Formula & System & Theory & Remark & Result \\
\hline
amorphous Al$_{2}$O$_{3}$ surface with an OH density of 7.2 nm⁻² & reaction C3H9OSi* + H* → C3H10OSi at a full inhibitor layer of (diethylamino)trimethylsilane (bound by SiMe3(NEt2) + H* → SiC3H9* + C4H11N; 2.7 per nm²), 1.11 nm² of surface per supercell & transition-state theory on optB88-vdW//r²SCAN+rVV10 & r2SCAN+rVV10 missed its lab check on layers' densities and losses; one patch of a glass that a learned potential made; the slab has a lower form & forward Arrhenius activation energy at 250 °C 0.30 eV; log10 of the first-order rate constant of the forward reaction in s⁻¹ at 250 °C 10.1; log10(k$_{rev}$/s⁻¹) at 250 °C 12.2; Arrhenius activation energy of the gaseous product's desorption step, 250 °C 1.07 eV; log10(k$_{des}$/s⁻¹) of the gaseous product at 250 °C 8.3 \\
low-density amorphous InGaZnO$_{4}$ (5.53 g/cm³) & O atom (neighbours In at 2.07 Å (which has 6 O), In at 2.10 Å (5 O), In at 2.12 Å (5 O); 2.43 Å from the defect) at an O vacancy (charge +2; the missing O was bonded to 2 In, 1 Ga and 1 Zn; nearest metals Zn at 2.2 Å, In at 2.5 Å, In at 2.6 Å, Ga at 3.0 Å and Ga at 3.3 Å), smeared by 1 eV, energy axis anchored to the peak position measured for ZnO & r²SCAN with half a core hole & such values missed their lab check; a learned potential made the glass; includes a lasting rearrangement of the glass & O K-edge absorption onset at a cross section of 0.25 Mb 530.62 eV; spectral centroid E$_{c}$ of the oxygen K-edge absorption in the range 528 to 548 eV 538.37 eV; energy of the 1st of 3 peaks in the oxygen K-edge X-ray absorption spectrum 533.0 eV; energy of the 2nd of 3 maxima in the oxygen K-edge X-ray absorption spectrum 539.2 eV; O K-edge photoabsorption peak location (no. 3 of 3) 546.8 eV \\
reaction Mo(CH2CHCH2)Cp(CO)2* → Mo(CH2CHCH2)Cp(CO)* + CO* on Mo(110) & - & optB88-vdW//rev-vdW-DF2 & this method puts whole depositions too far uphill & ΔE of reaction with adsorbates at infinite separation -0.10 eV \\
gas-phase dissociative ionization e⁻ + Si(nPr)(OMe) → Si(nPr)⁺ + OCH3 + 2 e⁻ & - & CCSD(T)//ωB97X-D3(BJ) & not checked against measurements & reaction threshold energy from thermochemistry at 0 K 11.44 eV \\